## C$_{4}$H$_{4}$N$_{8}$ (P2$_{1}$/c), at 2 GPa
r²SCAN+D3(BJ) results
remark: without LO-TO splitting
highest optical phonon frequency at Γ: 3318 cm^-1

## Sn$_{4}$Au$_{2}$Ni (R$\bar{3}$m)
GGA-PBEsol results
remark: without LO-TO splitting
highest optical phonon frequency at Γ: 227 cm^-1